First-principles data

With r2SCAN meta-GGA, we obtain for Sc₆As₅S (space group C2/m, no. 12) a Sc–As nearest-neighbor distance of 2.71 Å and a Sc–S nearest-neighbor distance of 2.71 Å.
With r2SCAN meta-GGA, we obtain for rock-salt lithium bromide a Li–Br nearest-neighbor distance of 2.74 Å.
Calculations on Sr₂Cu(SeO₃)₃ (space group P1̄, no. 2) with r2SCAN meta-GGA yield a Se–O nearest-neighbor distance of 1.68 Å, a Cu–O nearest-neighbor distance of 1.96 Å and a Sr–O nearest-neighbor distance of 2.53 Å.
Calculations on BaSr2V2O8 (space group R-3m) with r2SCAN meta-GGA yield a V–O nearest-neighbor distance of 1.71 Å, a Sr–O nearest-neighbor distance of 2.50 Å and a Ba–O nearest-neighbor distance of 2.71 Å.
Calculations on SrCu₂O₂ (space group I4₁/amd, no. 141) with r2SCAN meta-GGA yield a Cu–O nearest-neighbor distance of 1.83 Å and a Sr–O nearest-neighbor distance of 2.45 Å.
Calculations on Ag2Se (space group P212121) with r2SCAN meta-GGA yield an Ag–Se nearest-neighbor distance of 2.65 Å.
With r2SCAN meta-GGA, we obtain for Li₂PdP₂O₇ (space group Imma, no. 74) a P–O nearest-neighbor distance of 1.50 Å, a Li–O nearest-neighbor distance of 1.94 Å and a Pd–O nearest-neighbor distance of 2.03 Å.
With r2SCAN meta-GGA, we obtain for Ag₂BeSnS₄ (space group I4̄, no. 82) a Be–S nearest-neighbor distance of 2.12 Å, a Sn–S nearest-neighbor distance of 2.42 Å and an Ag–S nearest-neighbor distance of 2.55 Å.
Calculations on Ba₂CePtO₆ (space group Fm3̄m, no. 225) with r2SCAN meta-GGA yield a Pt–O nearest-neighbor distance of 2.01 Å, a Ce–O nearest-neighbor distance of 2.21 Å and a Ba–O nearest-neighbor distance of 2.98 Å.
With r2SCAN+rVV10, we obtain for MnCr₂Se₆ (space group C2/m, no. 12) a Cr–Se nearest-neighbor distance of 2.47 Å and a Mn–Se nearest-neighbor distance of 2.47 Å.
Calculations on CaSb₂F₁₂ (space group P1̄, no. 2) with r2SCAN+rVV10 yield a Sb–F nearest-neighbor distance of 1.85 Å and a Ca–F nearest-neighbor distance of 2.26 Å.
With r2SCAN meta-GGA, we obtain for KEuSiS4 (space group P21) a Si–S nearest-neighbor distance of 2.10 Å, a Eu–S nearest-neighbor distance of 2.84 Å and a K–S nearest-neighbor distance of 3.28 Å.